DFT results

hydroxylated (001) surface of monoclinic HfO₂ with 7.6 bridging OH groups per nm², surface O atom (bonded to 2 Hf; accepting an H bond from O; 0.9 Å below the adsorbate-free surface's top heavy atom) beside the adsorbed product of the step O-H* + O-HfCl3* → (O)2HfCl2* + HCl (earlier: HfCl4 binds at O-H and loses Cl as HCl), at a coverage of 0.95/nm²
functional: PBEsol ΔSCF on r²SCAN+rVV10 geometries
remark: its lab check passed, but had no case like this; the product may have lower forms
O 1s core ionization energy (relative to the vacuum level of the surface with no adsorbate, calibrated using one experimental peak): 534.74 eV
XPS chemical shift of O 1s from the substrate component: -0.66 eV

α-cristobalite SiO₂(101) surface with 4.9 single silanol groups per nm², surface O atom (bonded to Si, and to Ga of the adsorbate; 0.4 Å below the adsorbate-free surface's top heavy atom) beside the adsorbed product of the step O-GaMe2* + NH3 → O-GaMe(NH2)* + CH4 (earlier: GaMe3 binds at O-H and loses Me as CH4), at a coverage of 0.61/nm²
functional: r²SCAN ΔSCF on r²SCAN+rVV10 geometries
remark: its lab check passed, but had no case like this; the product may have lower forms
O 1s core ionization energy (relative to the vacuum level of the surface with no adsorbate, calibrated using one experimental peak): 536.91 eV
XPS chemical shift of O 1s from the substrate component: -1.06 eV
initial-state O 1s chemical shift referenced to the substrate signal: -0.60 eV
final-state (screening) contribution to the O 1s binding energy shift from the substrate line: -0.46 eV